DFT results

| crystal | theory | shortest distance across [Å] | interface dipole [eV] |
|---|---|---|---|
| BaPd(010)/Mg4Nb2O9(0001) stack | r²SCAN+rVV10 | 2.60 | -0.21 |
| Pm-3m SrTl(110) on F-43m ScPtSb(110) | r²SCAN+rVV10 | 2.88 | -0.98 |
| Ni3C(01-12)/rhombohedral Ga2O3(10-11) stack | r²SCAN+rVV10 | 1.86 | -1.02 |
| LaSe(100)/CuScO2(10-10) stack | r²SCAN+rVV10 | 2.19 | -1.09 |
| Pm-3m SmRh(100) on Pbam Bi2Al4O9(001) | r²SCAN+rVV10 | 2.19 | 0.37 |
| P63/mmc Ti2AlN(0001) on Pnma LaInO3(110) | r²SCAN+rVV10 | 1.98 | 1.36 |
| Sb(01-15)/GaF3(0001) stack | r²SCAN+rVV10 | 2.58 | -3.47 |
| NbB(001)/Ba2ZnO3(001) stack | r²SCAN+rVV10 | 1.91 | 1.53 |